Calculated properties

intermetallic Sr$_{2}$Ti$_{2}$Ir$_{4}$Ga (C2/m)
functional: DFT (PBE)
near-Fermi-level density of states (DOS, window half-width ≈ 0.2 eV): 0.599 states/eV per atom

InBN$_{2}$ (P3m1)
functional: DFT (PBEsol)
cell volume per atom: 10.4 Å3/atom